Formula, Space group, Case, Method, Remark, Result, expt.
TiN, Fm-3m, -, RPBE, -, length of lattice vector a 4.273 Å, a = 4.242 Å (cubic)
"dried amorphous SiO2, with strained, exposed Si and 1.4 free OH per nm²", -, "C atom (bonded to 2 H and 2 C; one of 2 alike) of intact adsorbed butanal, coverage 0.69 per nm²", r2SCAN on r2SCAN+rVV10 geometries, "one small patch, and a learned potential made the glass; the surface is metastable, as it has a lower form; at best metastable, as a reacted form is lower", net Bader charge of the carbon atom in the ground state 0.04 e; Bader charge of C with the core hole (hole charge included) -1.12 e; increase in the adsorbate's Bader electron population with the core hole (an overestimate of the charge transfer) 0.12, -
amorphous 1:3:6 indium-gallium-zinc oxide, -, "Ga atom (neighbours O at 1.79, 1.84, 1.88 and 1.90 Å; nearest metal Zn at 2.75 Å; 6.15 Å from the defect) at an O vacancy holding one H (charge 0; as H on metal; the missing O was bonded to 1 Ga and 3 Zn; nearest metals Ga at 1.8 Å, Zn at 1.9 Å, Zn at 2.2 Å, Zn at 2.7 Å and Zn at 3.3 Å)", HSE06 on r2SCAN geometries, not checked against measurements; a learned potential made the glass; this method's Ga and In couplings were 30 to 70% too small in two measured radicals; the isotropic part lacks core polarization; this form is never the stable one in HSE06, a_iso for ⁶⁹Ga 48.6 MHz; ⁶⁹Ga hyperfine tensor eigenvalue closest to zero 45.8 MHz; intermediate-magnitude ⁶⁹Ga A-tensor principal component 46.3 MHz; ⁶⁹Ga hyperfine coupling Azz (largest-magnitude principal value) 53.8 MHz, -
a-InGaO (In:Ga = 1:1), -, "O atom (bonded to 3 Ga at 1.87 to 1.94 Å), defect-free quenched configuration #4", r2SCAN, such values missed their lab check; a learned potential made the glass, ¹⁷O quadrupolar coupling constant C_Q 5.86 MHz; EFG asymmetry parameter η 0.17, -
diamond cubic Si, -, "substitutional carbon dopant adjacent to a substitutional zinc dopant, charge 0, spin 1, about C3v symmetry, nucleus: Si with 4 Si at 2.36 to 2.37 Å, 3.85 Å from the atom with the most spin, mean of 3 alike", DD-PBE0 on HSE06 geometries, the isotropic part lacks core polarization, ²⁹Si a_iso -3.80 MHz; ²⁹Si dipolar hyperfine coupling T (A∥ = a_iso + 2T) -1.63 MHz, -
the reaction AlI* + H* → Al* + HI* on Al/Rh-terminated RhAl(110), -, -, harmonic transition-state theory on optB88-vdW//rev-vdW-DF2, "the same calculation in rev-vdW-DF2 missed its lab check on barriers; probably too high; only an estimate, as no saddle converged", "log10 of the forward rate constant in s⁻¹ at 200 °C, per site at unit coverages -10.9; log10 of the forward rate constant in s⁻¹ at 300 °C, per site at unit coverages -6.5; log10 of the forward rate constant in s⁻¹ at 400 °C, per site at unit coverages -3.3; log10 kb (s⁻¹ per site, unit coverages) at 300 °C 9.4", -
Ge (Fd-3m) doped with 1.56 at.% substitutional Al (6.8×10²⁰ cm⁻³), -, "periodic dopants in the neutral charge state, undoped r2SCAN lattice vectors, spin-orbit effects omitted, bottom of the conduction band taken at L", TASK on r2SCAN geometries, not checked against measurements, Fermi level position below the valence band maximum 0.350 eV; depth of EF below the CB edge 1.127 eV, -
monoclinic HfO2 (P21/c), -, "pinned to the (111) surface mesh of the polar phase at -1% biaxial strain, own lowest-energy film orientation", r2SCAN, not checked against measurements; the monoclinic phase is strongly distorted, "direction-averaged clamped-strain static permittivity 21.9; static permittivity normal to the film at fixed strain, with its long axis at about 55° to the film's normal, its twofold axis at about 55° to the film's normal and the normal within its acute angle 20.0; mean high-frequency relative permittivity 4.53; lowest eigenvalue of the clamped static dielectric tensor 14.8; middle eigenvalue of the static dielectric tensor at fixed strain 21.3; largest eigenvalue of the static dielectric tensor at fixed strain 29.6", -
single gas-phase pair of neutral V and Y atoms, -, lowest-energy electronic solution found, scalar-relativistic r2SCAN, -, energy of the next electron configuration found above the lowest at 0.25 Å separation 0.38 eV; energy of the next electron configuration found above the lowest at 0.3 Å separation 0.23 eV; energy of the next electron configuration found above the lowest at 0.35 Å separation 0.05 eV; energy of the next electron configuration found above the lowest at 0.4 Å separation 0.65 eV; energy of the next electron configuration found above the lowest at 0.45 Å separation 0.47 eV; energy of the next electron configuration found above the lowest at 1 Å separation 0.13 eV, -
gas-phase reaction SiH3(OtBu) → SiH2 + tBuOH, -, -, CCSD(T)//PBE0-D3(BJ), not checked against measurements, one-step activation enthalpy at 298 K 316.8 kJ/mol, -
amorphous 3:2:1 indium-gallium-zinc oxide, -, "O atom (bonded to 3 In and 1 Ga; 3.97 Å from the defect) at interstitial H (charge +1; as a hydroxyl; nearest metals Zn at 2.4 Å, Ga at 2.5 Å, In at 2.6 Å, In at 2.9 Å and Ga at 3.0 Å)", r2SCAN, "not checked against measurements; a learned potential made the glass; without the cell's charged background, about 0.2 eV higher per unit of positive charge; with the core hole its sign may differ", "ΔEB(O 1s, initial state) with respect to the pristine-film O average 0.40 eV; initial-state O 1s core-level binding energy shift relative to the same atom in the defect-free structure -0.01 eV", -
"surface reaction CH3C(CH3)NC_ads → CH3C(CH2)NC_ads + H_ads on NiSi(111), Ni/Si termination", -, -, RPBE//rev-vdW-DF2, not checked against measurements; the surface itself rearranges, "surface reaction energy ΔE, each adsorbate in its own cell -0.04 eV", -